First-principles data

LAK predicts that PbGe2F6 in C2/m (remark: doubtful: it includes the strain energy of another functional's geometry) has a formation enthalpy of -2.48 eV/atom.
MS0 predicts that PtCu in P4/nmm has a formation enthalpy of -0.09 eV/atom.
PBEsol gives ZrIr7 in Fm-3m a computed E_gap of 0.00 eV.
PBEsol gives MgZrCo4 in F-43m an elastic constant C44 of 83.96 GPa, a max. atomic spin moment ms of 0.882 Bohr magnetons, a Poisson's ratio (Voigt–Reuss–Hill average) of 0.314, a polycrystalline longitudinal sound velocity of 5.920 km/s, a vt (polycrystal) of 3.085 km/s and a θD^el of 439.3 K.
LDA gives MgPtIn in F-43m an average volume per atom of 20.1 Å³ per atom.
LDA gives ordered Ge0.375Si0.625 in R3m a lowest Γ-point phonon frequency excluding acoustic modes (imaginary reported as negative) of 61.85 cm-1.
TPSS predicts that Zr2TaVN4 in P3m1 (remark: doubtful: the average over energy may be far from the value at the Fermi level itself, and can even change the other way) has a density of electronic states g(E) within roughly 0.2 eV on either side of the Fermi level of 0.430 states/eV per atom.
PBEsol gives BeZn4Se2Te3 in Cm (P = 2 GPa) (remark: doubtful) a static relative permittivity of 10.4.
HISS predicts that Hf3TaCN3 in P4/mmm has an average volume per atom of 11.4 Å³ per atom.
r2SCAN gives ordered In0.25Ga0.25Al0.5P in Cm ((001)-plane biaxial strain: -4.5%) a strain energy of 44.19 meV atom⁻¹ and a half-trace of the in-plane stress tensor (compression negative) of -7.521 GPa.
HSE06 gives CdHgZn2S4 in P-42m (remark: doubtful: it includes the strain energy of another functional's geometry) a formation enthalpy of -0.73 eV/atom.
LDA gives ordered In0.75Al0.25Sb0.25P0.75 in Pmm2 a computed E_gap of 0.32 eV.